Calculated properties

| Crystal | Space group | Functional | Volume per atom [Å^3/atom] |
|---|---|---|---|
| Li3Pd4Be16Si | P-43m | r2SCAN meta-GGA | 9 |
| MgMo2O5 | Cmcm | r2SCAN+U | 13 |
| MgCu7Ge8O24 | P2/m | DFT (PBEsol) | 12 |
| UMgAsN | P4/nmm | r2SCAN meta-GGA | 19 |
| Bi3Na | Pmmm | r2SCAN+rVV10 | 31 |
| ZnCu3Mg2 | P63/mmc | r2SCAN meta-GGA | 14 |
| MoW2Se4S2 | R3m | HSE06+D3 | 18 |
| half-Heusler ScNiBi | F-43m | r2SCAN meta-GGA | 20 |